crystal	symmetry	method	shortest Cd–X distance (X in the first shell) [Å]	distance from cadmium to the furthest atom in its first coordination sphere [Å]
cadmium manganese sulfide CdMnS2	C2/m	PBE	2.752	2.757